DFT results

According to r2SCAN, Ba in dilute solid solution in platinum silicide Pt3Si [Pnma, orthorhombic] (remark: it replaces Si) has a dissolution energy at saturation of 5.06 eV and a ΔV on adding the solute of 20.0 Å³ per solute atom.

At the r2SCAN level, a dilute Sn solute in YFe2Al10 [Cmcm] (remark: it replaces Al) shows a dissolution energy at saturation of 0.79 eV and a ΔV on adding the solute of 6.8 Å³ per solute atom.

According to r2SCAN, Y in dilute solid solution in intermetallic LaNiSn [Pnma, orthorhombic] (remark: it replaces La) has a dissolution energy at saturation of 0.39 eV and a ΔV on adding the solute of -4.5 Å³ per solute atom.

According to r2SCAN, Pd in dilute solid solution in L12 AuCu3 [Pm-3m, cubic] (remark: it replaces Au) has a dissolution energy at saturation of 0.00 eV and a ΔV on adding the solute of -2.9 Å³ per solute atom.

At the r2SCAN level, a dilute Mn solute in Nb5GaSn2 [I4/mcm] (remark: it replaces Nb) shows a dissolution energy at saturation of 0.23 eV, a ΔV on adding the solute of -2.9 Å³ per solute atom and a solute magnetic moment of 3.5 μ_B.

According to r2SCAN, Ga in dilute solid solution in lanthanum zinc germanide La2Zn6Ge3 [P-62m, hexagonal] (remark: it replaces Ge) has a dissolution energy at saturation of 0.09 eV and a ΔV on adding the solute of 1.0 Å³ per solute atom.

According to r2SCAN, Si in dilute solid solution in zirconium telluride Zr3Te [I-4, tetragonal] (remark: it replaces Te) has a dissolution energy at saturation of 0.04 eV and a ΔV on adding the solute of -8.1 Å³ per solute atom.

At the r2SCAN level, a dilute Zr solute in Fe2AlB2 [Cmmm] (remark: it replaces Al) shows a dissolution energy at saturation of 3.04 eV, a ΔV on adding the solute of 9.7 Å³ per solute atom and a solute magnetic moment of -0.2 μ_B.

At the r2SCAN level, Cu in dilute solid solution in zirconium aluminum carbide ZrAl8C7 [R-3m, rhombohedral] (remark: it replaces Al) shows a dissolution energy at saturation of 2.68 eV and a ΔV on adding the solute of -0.3 Å³ per solute atom.

At the r2SCAN level, Al in dilute solid solution in intermetallic ThRhGa [P-62m, hexagonal] (remark: it replaces Ga) shows a dissolution energy at saturation of -0.02 eV and a ΔV on adding the solute of 0.7 Å³ per solute atom.

At the r2SCAN level, Al in dilute solid solution in AlB2-type ZrB2 [P6/mmm, hexagonal] (remark: it replaces Zr) shows a dissolution energy at saturation of 0.58 eV and a ΔV on adding the solute of -4.7 Å³ per solute atom.

According to r2SCAN, As in dilute solid solution in hafnium germanide Hf3Ge2 [P4/mbm, tetragonal] (remark: it replaces Ge) has a dissolution energy at saturation of 0.04 eV and a ΔV on adding the solute of -0.6 Å³ per solute atom.

At the r2SCAN level, a dilute Bi solute in NiSi2 [Fm-3m] (remark: it replaces Si) shows a dissolution energy at saturation of 3.02 eV and a ΔV on adding the solute of 19.4 Å³ per solute atom.

At the r2SCAN+rVV10 level, Si in dilute solid solution in europium indium oxide Eu3InO [Pm-3m, cubic] (remark: it replaces In) shows a dissolution energy at saturation of 0.14 eV, a ΔV on adding the solute of -10.4 Å³ per solute atom and a solute magnetic moment of -0.2 μ_B.

According to r2SCAN, dilute Nb on the Ti site in ε-Ti2N [P4_2/mnm, tetragonal] has a dissolution energy at saturation of 0.32 eV and a ΔV on adding the solute of 2.1 Å³ per solute atom.

According to r2SCAN, Ca in dilute solid solution in scandium palladium germanide ScPdGe [P-62m, hexagonal] (remark: it replaces Sc) has a dissolution energy at saturation of 0.45 eV and a ΔV on adding the solute of 6.3 Å³ per solute atom.

According to r2SCAN, Mg in dilute solid solution in intermetallic CaPt2 [P6_3/mmc, hexagonal] (remark: it replaces Pt) has a dissolution energy at saturation of 0.19 eV and a ΔV on adding the solute of 2.7 Å³ per solute atom.

At the r2SCAN level, dilute F on the N site in δ-TaN [Fm-3m, cubic] shows a dissolution energy at saturation of 1.87 eV and a ΔV on adding the solute of 7.6 Å³ per solute atom.

According to r2SCAN, dilute F on the P site in strontium ruthenium phosphide SrRu2P2 [I4/mmm, tetragonal] has a dissolution energy at saturation of 4.70 eV and a ΔV on adding the solute of 2.1 Å³ per solute atom.

At the r2SCAN level, Mn in dilute solid solution in tetragonal Fe2B [I4/mcm, tetragonal] (remark: it replaces Fe) shows a dissolution energy at saturation of 0.22 eV, a ΔV on adding the solute of 1.2 Å³ per solute atom and a solute magnetic moment of 2.6 μ_B.

According to r2SCAN, W in dilute solid solution in cobalt boride Co2B [I4/mcm, tetragonal] (remark: it replaces Co) has a dissolution energy at saturation of 1.33 eV, a ΔV on adding the solute of 6.2 Å³ per solute atom and a solute magnetic moment of 0.1 μ_B.

According to r2SCAN, Ga in dilute solid solution in L12 Ni3Ge [Pm-3m, cubic] (remark: it replaces Ge) has a dissolution energy at saturation of -0.01 eV and a ΔV on adding the solute of 0.2 Å³ per solute atom.

According to r2SCAN, a dilute Cu solute in FeNi8 [I4/mmm] (remark: it replaces Ni) has a dissolution energy at saturation of 0.28 eV and a ΔV on adding the solute of 0.9 Å³ per solute atom.

According to r2SCAN, dilute Sc on the Ti site in titanium oxide Ti3O [P-31c, trigonal] has a dissolution energy at saturation of 0.86 eV and a ΔV on adding the solute of 4.4 Å³ per solute atom.

At the r2SCAN level, Cu in dilute solid solution in Zr5Sb3S [P6_3/mcm, hexagonal] (remark: it replaces S) shows a dissolution energy at saturation of 0.15 eV and a ΔV on adding the solute of -1.4 Å³ per solute atom.

At the r2SCAN level, Ba in dilute solid solution in intermetallic Fe2MnAl [I4mm, tetragonal] (remark: it replaces Al) shows a dissolution energy at saturation of 5.21 eV and a ΔV on adding the solute of 20.9 Å³ per solute atom.

At the r2SCAN level, Bi in dilute solid solution in ordered TiGe0.5Si0.5 [P2_1/m, monoclinic] (remark: it replaces Ge) shows a dissolution energy at saturation of 2.53 eV and a ΔV on adding the solute of 12.6 Å³ per solute atom.

According to r2SCAN, Sn in dilute solid solution in orthorhombic PtSi [Pnma, orthorhombic] (remark: it replaces Si) has a dissolution energy at saturation of 0.69 eV and a ΔV on adding the solute of 8.3 Å³ per solute atom.

At the r2SCAN level, Sn in dilute solid solution in β′-ZnCu (remark: it replaces Zn) shows a dissolution energy at saturation of 0.72 eV and a ΔV on adding the solute of 9.5 Å³ per solute atom.

At the r2SCAN level, a dilute Rh solute in ScZrN2 [P4/mmm] (remark: it replaces Sc) shows a dissolution energy at saturation of 2.15 eV, a ΔV on adding the solute of 0.3 Å³ per solute atom and a solute magnetic moment of 1.4 μ_B.

At the r2SCAN level, Sn in dilute solid solution in 211 MAX phase AlNb2C (remark: it replaces Al) shows a dissolution energy at saturation of -0.11 eV and a ΔV on adding the solute of 6.4 Å³ per solute atom.

At the r2SCAN level, Zn in dilute solid solution in L12 IrMn3 [Pm-3m, cubic] (remark: it replaces Mn) shows a dissolution energy at saturation of -0.07 eV and a ΔV on adding the solute of -0.6 Å³ per solute atom.